DFT results

Calculations on VWSi2 (space group P4mm, tetragonal) with PET-OMAD-S (machine-learned potential) yield an elastic stiffness constant C44 of 139.3 GPa, a ν (Hill average) of 0.266, a polycrystalline longitudinal sound velocity of 6.262 km/s, a transverse sound velocity v_t of the polycrystalline aggregate of 3.536 km/s and a Debye temperature from elastic constants of 494.2 K.
Calculations on chalcopyrite SnMgP2 with DFT (r2SCAN) yield an elastic stiffness constant C44 of 41.99 GPa, a Γ-point frequency of the computational cell's topmost phonon branch of 365.8 cm^-1, a ν (Hill average) of 0.297, a polycrystalline longitudinal sound velocity of 5.500 km/s, a transverse sound velocity v_t of the polycrystalline aggregate of 2.958 km/s and a Debye temperature from elastic constants of 336.5 K.
With PET-MAD-S 1.6 (machine-learned potential), we obtain for HgPb3Te4 (space group P4/mmm, tetragonal) an elastic stiffness constant C44 of 11.02 GPa, a ν (Hill average) of 0.291, a polycrystalline longitudinal sound velocity of 2.803 km/s, a transverse sound velocity v_t of the polycrystalline aggregate of 1.520 km/s and a Debye temperature from elastic constants of 156.5 K.
With DFT (PBEsol), we obtain for InGaS2 (space group R3m, rhombohedral) an elastic stiffness constant C44 of 27.36 GPa, a ν (Hill average) of 0.286, a polycrystalline longitudinal sound velocity of 4.318 km/s, a transverse sound velocity v_t of the polycrystalline aggregate of 2.364 km/s and a Debye temperature from elastic constants of 289.4 K.
With SevenNet-l3i5 (machine-learned potential), we obtain for Au3Pt2Sr (space group P6/mmm, hexagonal) an elastic stiffness constant C44 of 45.57 GPa, a ν (Hill average) of 0.357, a polycrystalline longitudinal sound velocity of 3.517 km/s, a transverse sound velocity v_t of the polycrystalline aggregate of 1.658 km/s and a Debye temperature from elastic constants of 201.5 K.
With SevenNet-0 (machine-learned potential), we obtain for Ga2Au2CaSr (space group P-3m1, trigonal) an elastic stiffness constant C44 of 12.91 GPa, a ν (Hill average) of 0.355, a polycrystalline longitudinal sound velocity of 2.977 km/s, a transverse sound velocity v_t of the polycrystalline aggregate of 1.413 km/s and a Debye temperature from elastic constants of 164.2 K.
With SevenNet-l3i5+D3(BJ) (machine-learned potential), we obtain for Bi2MgTe4 (space group R-3m, rhombohedral) an elastic stiffness constant C44 of 25.61 GPa and a ν (Hill average) of 0.286.
Calculations on Zn2AcPN4 (space group I-42m, tetragonal) with PET-MAD-S 1.6+D3(BJ) (machine-learned potential) yield an elastic stiffness constant C44 of 81.26 GPa, a ν (Hill average) of 0.318, a polycrystalline longitudinal sound velocity of 5.885 km/s, a transverse sound velocity v_t of the polycrystalline aggregate of 3.042 km/s and a Debye temperature from elastic constants of 440.3 K.
With PET-MAD-S 1.6+D3(BJ) (machine-learned potential), we obtain for LaGe2NbO8 (space group I-4, tetragonal) an elastic stiffness constant C44 of 20.26 GPa, a ν (Hill average) of 0.383, a polycrystalline longitudinal sound velocity of 6.325 km/s, a transverse sound velocity v_t of the polycrystalline aggregate of 2.758 km/s and a Debye temperature from elastic constants of 413.6 K.
With PET-OMAD-S (machine-learned potential), we obtain for Al2CaSe4 (space group I422, tetragonal) an elastic stiffness constant C44 of 23.80 GPa, a ν (Hill average) of 0.254, a polycrystalline longitudinal sound velocity of 4.029 km/s, a transverse sound velocity v_t of the polycrystalline aggregate of 2.313 km/s and a Debye temperature from elastic constants of 264.2 K.
Calculations on NiLaSb (space group F-43m, cubic) with DFT (PBEsol) yield an elastic stiffness constant C44 of 25.84 GPa, a ν (Hill average) of 0.297, a polycrystalline longitudinal sound velocity of 4.353 km/s, a transverse sound velocity v_t of the polycrystalline aggregate of 2.337 km/s and a Debye temperature from elastic constants of 272.7 K.
With DFT (PBEsol), we obtain for MgCaGe (space group P4/nmm, tetragonal) an elastic stiffness constant C44 of 35.27 GPa, a ν (Hill average) of 0.208, a polycrystalline longitudinal sound velocity of 5.389 km/s, a transverse sound velocity v_t of the polycrystalline aggregate of 3.271 km/s and a Debye temperature from elastic constants of 377.4 K.
With rev-vdW-DF2, we obtain for RhLi2Sb (space group F-43m, cubic) an elastic stiffness constant C44 of 55.25 GPa, a ν (Hill average) of 0.354, a polycrystalline longitudinal sound velocity of 4.261 km/s, a transverse sound velocity v_t of the polycrystalline aggregate of 2.027 km/s and a Debye temperature from elastic constants of 270.1 K.
Calculations on SnZnNa2Te4 (space group I-4, tetragonal) with MACE-MPA-0 (machine-learned potential) yield an elastic stiffness constant C44 of 9.69 GPa, a ν (Hill average) of 0.356, a polycrystalline longitudinal sound velocity of 2.345 km/s, a transverse sound velocity v_t of the polycrystalline aggregate of 1.110 km/s and a Debye temperature from elastic constants of 111.8 K.
With SevenNet-l3i5 (machine-learned potential), we obtain for AuPdSb2 (space group P-3m1, trigonal) an elastic stiffness constant C44 of 9.96 GPa, a ν (Hill average) of 0.433, a polycrystalline longitudinal sound velocity of 3.270 km/s, a transverse sound velocity v_t of the polycrystalline aggregate of 1.124 km/s and a Debye temperature from elastic constants of 134.3 K.
Calculations on Al2SrGe2O8 (space group P-3, trigonal) with DFT (PBEsol) yield an elastic stiffness constant C44 of 28.35 GPa, a ν (Hill average) of 0.325, a polycrystalline longitudinal sound velocity of 6.097 km/s, a transverse sound velocity v_t of the polycrystalline aggregate of 3.103 km/s and a Debye temperature from elastic constants of 423.5 K.
With DFT (PBEsol), we obtain for In4HgAs4Se (space group R3m, rhombohedral) an elastic stiffness constant C44 of 20.76 GPa, a ν (Hill average) of 0.311, a polycrystalline longitudinal sound velocity of 3.757 km/s, a transverse sound velocity v_t of the polycrystalline aggregate of 1.968 km/s and a Debye temperature from elastic constants of 215.0 K.
With PET-OMAD-S (machine-learned potential), we obtain for MgBaSi3 (space group I-4m2, tetragonal) (remark: doubtful: it relaxed to a cell whose proportions differ from the given one's by over 8%) an elastic stiffness constant C44 of 14.73 GPa, a ν (Hill average) of 0.336, a polycrystalline longitudinal sound velocity of 4.589 km/s, a transverse sound velocity v_t of the polycrystalline aggregate of 2.282 km/s and a Debye temperature from elastic constants of 273.6 K.
With DFT (PBEsol), we obtain for HfSc2MgO6 (space group R3, rhombohedral) an elastic stiffness constant C44 of 80.15 GPa, a Γ-point frequency of the computational cell's topmost phonon branch of 663.0 cm^-1, a ν (Hill average) of 0.297, a polycrystalline longitudinal sound velocity of 7.032 km/s, a transverse sound velocity v_t of the polycrystalline aggregate of 3.781 km/s and a Debye temperature from elastic constants of 557.2 K.
Calculations on AgZrHf (space group P4/nmm, tetragonal) with MACE-MPA-0 (machine-learned potential) yield an elastic stiffness constant C44 of 69.12 GPa, a ν (Hill average) of 0.361, a polycrystalline longitudinal sound velocity of 3.795 km/s, a transverse sound velocity v_t of the polycrystalline aggregate of 1.769 km/s and a Debye temperature from elastic constants of 215.2 K.
Calculations on MoWTi6C4 (space group R3m, rhombohedral) with SevenNet-l3i5 (machine-learned potential) yield an elastic stiffness constant C44 of 68.20 GPa, a ν (Hill average) of 0.323, a polycrystalline longitudinal sound velocity of 6.408 km/s, a transverse sound velocity v_t of the polycrystalline aggregate of 3.274 km/s and a Debye temperature from elastic constants of 465.6 K.
With PET-OMat-S (machine-learned potential), we obtain for MnNiCaGe2 (space group I-4m2, tetragonal) an elastic stiffness constant C44 of 48.80 GPa, a ν (Hill average) of 0.247, a polycrystalline longitudinal sound velocity of 4.605 km/s, a transverse sound velocity v_t of the polycrystalline aggregate of 2.668 km/s and a Debye temperature from elastic constants of 341.2 K.
Calculations on W3Ta2Ti (space group P4/mmm, tetragonal) with EAM (force field) yield an elastic stiffness constant C44 of 120.7 GPa, a ν (Hill average) of 0.306, a polycrystalline longitudinal sound velocity of 4.770 km/s, a transverse sound velocity v_t of the polycrystalline aggregate of 2.520 km/s and a Debye temperature from elastic constants of 327.9 K.
With BLYP, we obtain for La2MgSr (space group Fm-3m, cubic) an elastic stiffness constant C44 of 21.40 GPa and a ν (Hill average) of 0.304.
With rigid-ion Morse (force field), we obtain for MgSc2O4 (space group R3m, rhombohedral) an elastic stiffness constant C44 of 64.96 GPa, a ν (Hill average) of 0.354, a polycrystalline longitudinal sound velocity of 8.278 km/s, a transverse sound velocity v_t of the polycrystalline aggregate of 3.930 km/s and a Debye temperature from elastic constants of 566.7 K.
With MACE-MPA-0 (machine-learned potential), we obtain for Al2Au2MgBa (space group P-3m1, trigonal) an elastic stiffness constant C44 of 22.98 GPa, a ν (Hill average) of 0.293, a polycrystalline longitudinal sound velocity of 3.557 km/s, a transverse sound velocity v_t of the polycrystalline aggregate of 1.923 km/s and a Debye temperature from elastic constants of 223.7 K.
With PET-OMAD-S (machine-learned potential), we obtain for AuZrGe2 (space group P4/mmm, tetragonal) an elastic stiffness constant C44 of 49.28 GPa and a ν (Hill average) of 0.381.
Calculations on Fe2Pd2Al (space group R-3m) with hybrid DFT (HSE06) yield an elastic stiffness constant C44 of -9.92 GPa and a largest atomic spin magnetic moment of 3.330 Bohr magnetons.
Calculations on Al2Pt3Mo (space group P4/mmm, tetragonal) with SevenNet-l3i5 (machine-learned potential) yield an elastic stiffness constant C44 of 54.93 GPa, a ν (Hill average) of 0.388, a polycrystalline longitudinal sound velocity of 4.171 km/s, a transverse sound velocity v_t of the polycrystalline aggregate of 1.784 km/s and a Debye temperature from elastic constants of 243.9 K.
With PET-OMat-S (machine-learned potential), we obtain for Au2Pd3Sr (space group P6/mmm, hexagonal) an elastic stiffness constant C44 of 41.47 GPa, a ν (Hill average) of 0.316, a polycrystalline longitudinal sound velocity of 3.755 km/s, a transverse sound velocity v_t of the polycrystalline aggregate of 1.946 km/s and a Debye temperature from elastic constants of 238.3 K.
Calculations on Cu2PtTi (space group P4/mmm, tetragonal) with PET-OMat-S (machine-learned potential) yield an elastic stiffness constant C44 of 43.02 GPa and a ν (Hill average) of 0.396.
With DFT (PBEsol), we obtain for In2CdGeAs4 (space group I-42m, tetragonal) an elastic stiffness constant C44 of 36.78 GPa, a ν (Hill average) of 0.296, a polycrystalline longitudinal sound velocity of 4.114 km/s, a transverse sound velocity v_t of the polycrystalline aggregate of 2.215 km/s and a Debye temperature from elastic constants of 246.7 K.